- EtCpH adsorbed on Mo(110), EtCpH: 1-ethylcyclopentadiene: detailed balance with unit sticking on r2SCAN+rVV10//rev-vdW-DF2 (remark: the same calculation in rev-vdW-DF2 missed its lab check on binding energies) log10(k_des/s⁻¹) at 200 °C -12.0, log10(k_des/s⁻¹) at 300 °C -6.6, log10(k_des/s⁻¹) at 400 °C -2.9
- adsorbed SiF₂ on Si-terminated C54-TiSi₂(111): detailed balance with unit sticking on rev-vdW-DF2 (remark: this method missed its lab check on binding energies) log10(k_des/s⁻¹) at 200 °C -0.3, log10(k_des/s⁻¹) at 300 °C 2.6, log10(k_des/s⁻¹) at 400 °C 4.6
- N2 adsorbed on Mo/Si-terminated tetragonal MoSi2(110): detailed balance with unit sticking on r2SCAN+rVV10//rev-vdW-DF2 (remark: the same calculation in rev-vdW-DF2 missed its lab check on binding energies) log10(k_des/s⁻¹) at 200 °C 5.1, log10(k_des/s⁻¹) at 300 °C 6.9, log10(k_des/s⁻¹) at 400 °C 8.1
- SiCl₃CH₃ adsorbed on the Ir (111) facet: detailed balance with unit sticking on r2SCAN+rVV10//rev-vdW-DF2 (remark: the same calculation in rev-vdW-DF2 missed its lab check on binding energies) log10(k_des/s⁻¹) at 200 °C 9.1, log10(k_des/s⁻¹) at 300 °C 10.2, log10(k_des/s⁻¹) at 400 °C 11.0